Calculated properties

| compound | system | theory | remark | ECN of Sb | maximum atomic displacement of Sb relative to its ideal position [Å] | average Zn–ligand bond length [Å] | shortest bond distance involving zinc [Å] | ECN of Zn | maximum atomic displacement of Zn relative to its ideal position [Å] |
|---|---|---|---|---|---|---|---|---|---|
| rutile TiO2 with 2 Zn for Ti and 4 Sb for Ti in 12 formula units | lowest arrangement found, stress-free, space group Cmmm | r²SCAN+rVV10 | not checked against measurements | 5.9 | 0.05 | 2.073 | 2.049 | 6 | 0.00 |